Computed values

BaZnCdO<sub>3</sub> (#44) was studied in RPA@r2SCAN, where its ΔH<sub>mix</sub> relative to BaZn<sub>2</sub>O<sub>3</sub> (Immm) and BaCd<sub>2</sub>O<sub>3</sub> (Immm) equals 22.55 meV/atom.